At the PBE+U level, Ag3AuV2O6 (space group Pc, #7) shows a magnetization M of 0.17 Bohr magnetons per atom.

According to PBE, K2NiF4-type Sr2RuO4 (-2% uniaxial deformation along [100]) has a length of lattice vector c of 12.96 Å, a density of 5.845 g/cm3, a ⟨dNN⟩ of 2.127 Å, a shortest center-to-vertex distance in the Sr coordination polyhedron of 2.459 Å, a distance from strontium to the furthest atom in its first coordination sphere of 2.743 Å and an average transverse strain of 0.663 %. In experiments on unstrained Sr2RuO4 (K2NiF4 type, I4/mmm), a = 3.869, c = 12.764 Å and the density is 5.911 g/cm³.

At the LAK level, RuTiCN (space group P63mc, #186) (using the RuCrCN cell parameters) shows a N(E) within ~0.2 eV of EF of 0.323 states/eV per atom.

At the PBEsol level, V3PdCu3Zn (space group P4mm) shows a N(E) within ~0.2 eV of EF of 0.661 states/eV per atom.

According to PBE, PtCu2 (space group P-3m1, #164) has a N(E) within ~0.2 eV of EF of 0.371 states/eV per atom and an average vF of 8.055 10⁵ m/s.

At the TPSS level, Ag5Cu2Al5 (space group P3m1, #156) (+4.5% [1-100]/[11-20] shear strain) shows a N(E) within ~0.4 eV of EF of 0.324 states/eV per atom.

According to rev-vdW-DF2, PtPdSe4 (space group P2/m, #10) has a mean distance between the selenium site and the 3 closest atoms of 2.541 Å.

According to HSE06, Sn2SeTe (space group R-3m, #166) (remark: doubtful: the step to a band edge, which was taken from another method's bands, may not hold here) has a calculated bandgap energy of 0.00 eV.